When a surface Ge atom (bonded to 3 Ge, and to F of the adsorbate; 0.5 Å below the adsorbate-free surface's top heavy atom) beside reacted NF3 (split into F2N (on Ge) and F (on Ge)) on bare Ge(100), with buckled dimers (p(2×2)) (coverage 0.78 per nm²) is calculated with r²SCAN+rVV10 (remark: other products may be lower), the lower end of the Ge–Ge bond-length range is 2.46 Å, the largest bond length d(Ge–Ge) is 2.51 Å and the bond length between surface Ge and adsorbate F is 1.75 Å. We ran r²SCAN+rVV10 on a surface Ge atom (bonded to 3 Ge, and to Ru of the adsorbate; 1.2 Å below the adsorbate-free surface's top heavy atom) beside reacted RuO4 (split into O3Ru (on Ge and Si) and O (on Si)) on H:Si0.5Ge0.5(100)-(2×1) with both atoms of every dimer singly H-terminated (adsorbate coverage of 0.82 per nm²) (remark: one random arrangement of the alloy; other products may be lower) and found that its lower end of the Ge–Ge bond-length range is 2.44 Å, its largest bond length d(Ge–Ge) is 2.49 Å and its bond length between surface Ge and adsorbate Ru is 2.55 Å.